Computed values

compound; system; functional; remark; E_B(O 1s) − ⟨E_B(O 1s, defect-free film)⟩ [eV]
melt-quenched amorphous InGaZnO₄ (quench rate 3 K/ps); "O atom (neighbours Ga at 1.81 Å (which has 4 O), In at 2.13 Å (6 O), In at 2.20 Å (5 O), In at 2.63 Å (5 O); 2.5 Å from the defect) at an O vacancy (charge 0; the missing O was bonded to 2 In and 1 Ga; nearest metals Ga at 1.5 Å, In at 1.8 Å, In at 2.4 Å, Zn at 3.2 Å and Zn at 3.2 Å)"; r²SCAN ΔSCF; "not checked against measurements; a learned potential made the glass"; 0.13